DFT (PBEsol) predicts that Cr migration by the interstitial mechanism in β-Si3N4 in P63/m (path: the lowest for long-range travel along one line, charge +2) (remark: the supercell may bias an open shell's anisotropy; not checked against measurements) has a lowest eigenvalue of the saddle-point elastic dipole tensor relative to the orientation-averaged ground state (positive for lattice expansion) of -1.3 eV, an intermediate principal component of the activation elastic dipole, saddle point minus orientation-averaged ground state (positive if it expands the crystal) of -0.8 eV and a max. principal value of the migration dipole tensor, transition state minus orientational average of the ground state (> 0 for expansion) of 4.5 eV.
rev-vdW-DF2 predicts that RhF6(a) → RhF5(a) + F(a) on the Rh(111) facet has a transition-state Rh–F bond length for the bond being broken of 2.43 Å, an absolute value of the transition-state imaginary frequency, frozen slab of 120 cm^-1, a Bader charge on the adsorbate in the transition state (net) of -1.68 e and a ZPVE correction to the forward barrier height of -0.04 eV.